Computed values

| Crystal | Symmetry | Method | Result |
|---|---|---|---|
| LiSr3RhO6 | #167 | r²SCAN | NN Rh–O separation 1.97 Å; NN Li–O separation 2.25 Å; NN Sr–O separation 2.48 Å |
| Ca3Mg2 | #127 | r²SCAN | nearest-neighbour Mg–Mg distance 3.23 Å; NN Ca–Mg separation 3.39 Å |
| Ba2RhCuSb2 | #187 | r2SCAN+rVV10 | NN Cu–Sb separation 2.60 Å; NN Rh–Sb separation 2.60 Å; NN Ba–Rh separation 3.57 Å |
| PdTi5S10 | #2 | r²SCAN | NN Ti–S separation 2.39 Å; NN Pd–S separation 2.49 Å |
| AgZnIn | #129 | r²SCAN | nearest-neighbour Zn–Zn distance 2.66 Å; NN Ag–Zn separation 2.71 Å; NN Ag–In separation 2.89 Å |
| MgVO(PO4) | P-1 | r2SCAN+U | NN P–O separation 1.53 Å; NN V–O separation 1.88 Å; NN Mg–O separation 1.92 Å |
| LiPuI4 | #10 | r2SCAN+rVV10 | NN Li–I separation 3.02 Å; NN Pu–I separation 3.05 Å |
| NiPt3 | I4/mmm | r²SCAN | NN Ni–Pt separation 2.72 Å; nearest-neighbour Pt–Pt distance 2.72 Å |